Within GGA-PBEsol, the band of the symmetric Ge-H stretch of GeH3 bonded to Si (one mode per cell) at the reacting site after the step GeH4(g) → GeH3* + H* (at the two atoms of one dimer (bare Si and bare Si)) on clean Si0.5Ge0.5(001)-2×1 (cell covering 2.5 square nanometres) (remark: not checked against measurements; the product may have lower forms) is found to have an IR intensity per cell with the field normal to the surface of 24 km/mol.

Within GGA-PBEsol, the band of the Ge-Si stretch of SiH2 bonded to Cl and Ge (one mode per cell) at the reacting site after the step SiH2Cl2(g) → SiH2Cl* + Cl* (at neighbouring atoms of two dimers in one row (bare Ge and bare Ge)) on H/Si(001)-(2×1) (fully covered apart from the reacting sites) (cell covering 2.4 square nanometres) (remark: not checked against measurements; the product may have lower forms; rough, from few k-points) is found to have an infrared intensity per cell, sum of the two in-plane polarizations of 0.8 km/mol.

The band of the bend of OH bonded to Si (mixed with the motion of the slab's own bonds; Si-O stretch of OH bonded to Si; the 3rd highest in wavenumber of 4 such; one mode per cell) at the reacting site before the step O-H* + SiMe2(NMe2)2 → O-SiMe(NMe2)2* + CH4 on amorphous SiO2 with 4.1 OH per nm² (1.5 nm² cell) was studied in GGA-PBEsol (remark: not checked against measurements; one small patch, and a learned potential made the glass; less sure, as it couples to atoms that were held), where its IR intensity per cell with the field normal to the surface equals 55 km/mol.

The band of the bend of OH bonded to two Hf (mixed with the Hf-O stretch of OH bonded to two Hf; the 2nd highest in wavenumber of 3 such; one mode per cell) at the reacting site before the step O-HfCl3* + H2O → O-HfCl2(OH)* + HCl (earlier: HfCl4 binds at O-H and loses Cl as HCl) on hydroxylated monoclinic HfO2(-111), with 2.3 terminal OH and 2.3 bridging OH per nm² (1.3 nm² cell) was studied in GGA-PBEsol (remark: not checked against measurements; less sure, as it couples to atoms that were held), where its IR intensity per cell with the field normal to the surface equals 0.4 km/mol.

The band of the antisymmetric Si-N stretch of NH bonded to two Si (one mode per cell) on amorphous Si3N4 slab bearing 4.3 NH2 and 4.3 NH per square nanometer of surface (cell covering 1.2 square nanometres) was studied in rev-vdW-DF2 (remark: not checked against measurements; one small patch, and a learned potential made the glass), where its IR intensity per cell with the field normal to the surface equals 0.0 km/mol.

Within rev-vdW-DF2, the band of the bend of OH bonded to three Al (the lower in wavenumber of 2 such; one mode per cell) on amorphous Al2O3 surface with 7.2 OH groups per nm² (cell covering 1.1 square nanometres) (remark: not checked against measurements; one small patch, and a learned potential made the glass) is found to have an IR intensity per cell with the field normal to the surface of 16 km/mol.

The band of the Ge-H stretch of GeH bonded to three Ge (one mode per cell) at the reacting site before the step SiH4(g) → SiH3* + H* (at two bonded surface atoms (bare Ge and bare Ge)) on (110)-oriented germanium with hydrogen surface termination outside the reaction site (cell covering 1.4 square nanometres) was studied in rev-vdW-DF2 (remark: not checked against measurements), where its IR intensity per cell with the field normal to the surface equals 14 km/mol.

The band of the skeletal bend at Zr bonded to seven O (mixed with the skeletal bend at Mo bonded to Cl and four O; 3 modes per cell) at the reacting site after the step O-H* + MoO2Cl2 → O-MoO2Cl* + HCl on (-111) facet of monoclinic ZrO2 hydroxylated to 4.5 bridging OH sites per nm² (cell covering 1.3 square nanometres) was studied in GGA-PBEsol (remark: not checked against measurements; the product may have lower forms; less sure, as it couples to atoms that were held), where its IR intensity per cell with the field normal to the surface equals 20 km/mol.